Computed values

When A15 V3Ga (Pm-3n) is calculated with HISS (remark: without LO-TO splitting), the highest optical phonon frequency at Γ is 285 1/cm.
When BaCoAsO$_6$ (P312) (using the BaRhAsO$_6$ cell parameters) is calculated with HSE06 (remark: without LO-TO splitting), the highest optical phonon frequency at Γ is 706 1/cm.
We ran r²SCAN on LaLuCu$_2$O$_2$Se$_2$ (P4mm) (remark: without LO-TO splitting) and found that its highest optical phonon frequency at Γ is 492 1/cm.
We ran r²SCAN on Ga5Al2P3Sb4 (R3m) (remark: without LO-TO splitting) and found that its highest optical phonon frequency at Γ is 438 1/cm.